First-principles data

Formula & Symmetry & Theory & Result \\
\hline
Al2 Ni6 Zr3 & #229 & r2SCAN & C11 237 GPa; C12 118 GPa; C44 101 GPa \\
In1 Mg4 Y5 & #123 & r2SCAN & Y 4d orbital occupancy per atom 2.4; mean energy of the filled yttrium 4d states measured from the Fermi level -1.16 eV; In 5s orbital occupancy per atom 1.2; mean energy of the filled indium 5s states measured from the Fermi level -5.69 eV; In 5p orbital occupancy per atom 2.5; mean energy of the filled indium 5p states measured from the Fermi level -1.88 eV \\